First-principles data

According to ωB97X-D3(BJ), gaseous 1,4-C6H4(NH2)2 (name: 1,4-diaminobenzene) has a charge on each NH2 unit by Hirshfeld partitioning of 0.02 e, a Hirshfeld charge on each C atom that bears no H of 0.02 e and a charge on each CH unit by Hirshfeld partitioning of -0.02 e.
At the ωB97X-D3(BJ) level, gaseous 1,4-C6H4(NH2)2⁺ (doublet, cation of: 1,4-diaminobenzene) shows a charge on each NH2 unit by Hirshfeld partitioning of 0.27 e, a Hirshfeld charge on each C atom that bears no H of 0.10 e, a charge on each CH unit by Hirshfeld partitioning of 0.07 e, a ρ_spin per NH2 group (Hirshfeld) of 0.22, a Hirshfeld spin population on each C atom that bears no H of 0.15 and a ρ_spin per CH group (Hirshfeld) of 0.06.
At the ωB97X-D3(BJ) level, gaseous H2NCH2CH2NH2⁺ (doublet, cation of: ethylenediamine) shows a charge on each NH2 unit by Hirshfeld partitioning of 0.28 e, a charge on each CH2 unit by Hirshfeld partitioning of 0.22 e, a ρ_spin per NH2 group (Hirshfeld) of 0.28 and a ρ_spin per CH2 group (Hirshfeld) of 0.22.